Computed values

Q: What does HSE06 give for V on Sc's site in ScGa7N8 (space group Cm) (remark: further charges may be stable)?
A: The transition level above valence band (+2/+1) is 1.33 eV, the transition level below conduction band (+2/+1) is 2.05 eV, the transition level above valence band (+1/0) is 2.05 eV and the transition level below conduction band (+1/0) is 1.33 eV.

Task: estimate the HSE06 result for C replacing Al paired with La replacing Al in alpha-Al2O3 (space group R-3c) (remark: C_Al–La_Al(-4) has rearranged away from the named sites; the host may rearrange around C_Al–La_Al(-4); C_Al–La_Al(-4) may not be converged; C_Al–La_Al(-5) can rearrange into a lower defect; C_Al–La_Al(-5) has rearranged away from the named sites; the host may rearrange around C_Al–La_Al(-5); C_Al–La_Al(-5) may not be converged).
Answer: transition level above valence band (-4/-5) 6.75 eV and transition level below conduction band (-4/-5) 1.35 eV

Q: What does r2SCAN with HSE06 band edges give for a missing Sr atom in SrAgP (space group P63/mmc)?
A: The transition level above valence band (0/-1) is 0.01 eV, the transition level below conduction band (0/-1) is 0.88 eV, the transition level above valence band (-1/-2) is 0.02 eV and the transition level below conduction band (-1/-2) is 0.86 eV.

Q: What does DD-RSH-CAM give for Zr on Sc's site in YScSe3 (space group C2/m) (site 2a at 0 0 0)?
A: The transition level above valence band (+1/0) is 1.59 eV and the transition level below conduction band (+1/0) is 0.12 eV.